| Compound | Space group | System | Method | Remark | Result |
|---|---|---|---|---|---|
| CdZn<sub>2</sub>Te<sub>3</sub> | Cm | Cm chemical order, 44% hetero-pairs | DFT-PBE | - | V/N 32 A^3/atom |
| ZrSiC2 | P3m1 | - | DFT-PBEsol | - | direction-averaged hole mass m<sub>h</sub> (harmonic mean) 0.796 m_0 |
| CsCl-type LiAg | Pm-3m | - | DFT (r2SCAN) | - | density of states within about 0.2 eV of the Fermi energy 0.277 states/eV per atom; G<sub>H</sub> 12.18 GPa; Young's modulus E in the Hill approximation 33.47 GPa; stiffness matrix element C11 46.81 GPa; stiffness matrix element C12 43.13 GPa; stiffness matrix element C44 32.31 GPa |
| NbP | I4<sub>1</sub>md | ε<sub>biax</sub> = +1% in the (001) plane | DFT-PBEsol | - | lowest optical phonon frequency at Γ (imaginary shown as negative) 179.0 1/cm |
| BaNiS<sub>2</sub> | P4/nmm | [110] axis strained by +2%, remaining dimensions unchanged | RPBE | - | density of states within about 0.2 eV of the Fermi energy 0.498 states/eV per atom |
| MgZnCo<sub>2</sub>F<sub>10</sub> | C2 | - | SevenNet-0 (machine-learned potential) | - | lowest optical phonon frequency at Γ (imaginary shown as negative) 12.76 1/cm |
| NaScPd<sub>6</sub>O<sub>8</sub> | Pm-3 | - | DFT-PBEsol | - | V/N 11 A^3/atom |
| Al<sub>4</sub>SbAs<sub>3</sub> | P-43m | ε<sub>biax</sub> = +0.75% in the (001) plane | MACE-MPA-0+D3(BJ) (machine-learned potential) | - | lowest optical phonon frequency at Γ (imaginary shown as negative) 84.51 1/cm |
| HfZr | R-3m | - | DFT-PBE | - | E<sub>form</sub> 0.1 eV/atom |
| Mn2FeGe | Ama2 | -4.5% uniaxial strain along [001], other dimensions held | DFT-PBE | - | magnetic moment 1.2 Bohr magnetons per atom |
| CoNi<sub>3</sub>Si<sub>2</sub> | P-3m1 | - | DFT-PBE | - | V/N 11 A^3/atom |
| GaAl<sub>5</sub>N<sub>3</sub>P<sub>3</sub> | Cm | - | MACE-MPA-0 (machine-learned potential) | - | Debye temperature Θ<sub>D</sub> from the average sound velocity 503.4 K |
| HfZrN<sub>2</sub> | P-6m2 | ε<sub>biax</sub> = -3% in the (11-20) plane | DFT-PBE | - | unit cell dimension a 3.115 angstrom; c-axis length 5.305 angstrom; mass density 10.84 g/cm^3; average nearest-neighbor distance 2.209 angstrom; shortest Zr–neighbor distance in the first coordination shell 2.228 angstrom; maximum first-shell bond length around zirconium 2.281 angstrom |
| SiC<sub>2</sub> | P-3m1 | ε<sub>biax</sub> = -1% in the (0001) plane | Tersoff (force field) | without LO-TO splitting | highest phonon wavenumber at q = 0 (without LO–TO splitting) 1338 1/cm |
| GeSi<sub>2</sub>O<sub>6</sub> | C2 | shear strain of +4.5% between the [100] and [010] directions | DFT-PBE | doubtful | direction-averaged hole mass m<sub>h</sub> (harmonic mean) 3.533 m_0 |
| In<sub>2</sub>B<sub>3</sub>As<sub>2</sub>Sb<sub>3</sub> | Cm | - | DFT-PBEsol | - | calculated band gap 0.0 eV |
| InAlN<sub>2</sub> | R-3m | - | PET-OMAD-S (machine-learned potential) | - | bulk elastic modulus 200 GPa |
| NaCl-type NaBr | - | +4.5% biaxial strain parallel to (001), zero out-of-plane strain | PET-OMat-S (machine-learned potential) | - | E<sub>strain</sub> 13.49 meV atom⁻¹; average of the two in-plane principal stresses (tension taken as positive) 1.540 GPa |
| SnSi<sub>4</sub>Ge<sub>5</sub> | R3m | - | SCAN | doubtful: the gap is so narrow that the bands may be crossed or inverted | calculated smallest direct gap 0.082 eV |
| In<sub>3</sub>PAsSb | Imm2 | - | PET-MAD-S 1.6+D3(BJ) (machine-learned potential) | - | Debye temperature Θ<sub>D</sub> from the average sound velocity 232.0 K |
| BiTaTe4 | P-6m2 | - | PBE+D3(BJ) | - | V/N 28 A^3/atom |
| Ta<sub>2</sub>O<sub>5</sub> | Cm | under uniaxial strain of -1.6% in the [001] direction | DFT-PBE | - | E<sub>strain</sub> 3.049 meV atom⁻¹; σ<sub>uniaxial</sub> (tensile > 0) -4.372 GPa |
| CoFe<sub>2</sub>VO<sub>6</sub> | P-1 | - | PBE+U | - | V/N 10 A^3/atom |
| Mg<sub>3</sub>ZnO<sub>4</sub> | P4/mmm | under uniaxial strain of -3.6% in the [001] direction | PBE+D2 | - | calculated smallest direct gap 3.499 eV |